{"compound": "In3Ga2P2Sb3 (11-20) surface", "space_group": "R3m, rhombohedral", "system": "4.3 Å film", "method": "LDA", "VBM depth below vacuum [eV]": 5.17}
{"compound": "Cs2CaSe2", "space_group": "C2/c, monoclinic", "system": "neutral interstitial O atom, 30-atom cell, from the pure elements", "method": "HSE", "remark": "doubtful: it includes the strain energy of another functional's geometry", "defect formation enthalpy ΔHf [eV]": -1.17}
{"compound": "MnCd6", "space_group": "Cmcm", "method": "GGA-PBEsol", "net magnetic moment μ [μ_B/atom]": 0.46}
{"compound": "K2TiBr4I2", "space_group": "C2/m", "system": "(001) surface, 6.2 Å film", "method": "r²SCAN", "VBM depth below vacuum [eV]": 6.26}